Computed values

Formula; System; Functional; Proportion of Si 3p character in the vertically ionised molecular orbital [%]; Proportion of Br 4p character in the vertically ionised molecular orbital [%]; Proportion of Si 3s character in the vertically ionised molecular orbital [%]; Proportion of I 5p character in the vertically ionised molecular orbital [%]; Root-mean-square radius of the orbital emptied on vertical ionisation [Å]
gaseous SiBr2I; name: dibromoiodosilyl radical; ωB97M-V//ωB97X-D3(BJ); 30; 27; 21; 19; 2.2